Computed values

Ca4O3 in P4/mmm was studied in r2SCAN, where its density ρ equals 2.98 g cm⁻³, its energy above the convex hull of competing phases equals 111 meV atom⁻¹ and its E_coh equals 5.06 eV atom⁻¹.
BaMn3NiAs3 in P4/nmm was studied in r2SCAN, where its density ρ equals 6.01 g cm⁻³, its energy above the convex hull of competing phases equals 71 meV atom⁻¹, its E_coh equals 3.83 eV atom⁻¹ and its electronic DOS g(EF) equals 0.31 per eV per atom.
Within r2SCAN, Zn2Al2O5 in P21 is found to have a density ρ of 4.88 g cm⁻³, an energy above the convex hull of competing phases of 54 meV atom⁻¹ and an E_coh of 5.27 eV atom⁻¹.
Co2OBr2 in Fddd was studied in r2SCAN+rVV10, where its density ρ equals 5.64 g cm⁻³, its energy above the convex hull of competing phases equals 161 meV atom⁻¹ and its E_coh equals 3.84 eV atom⁻¹.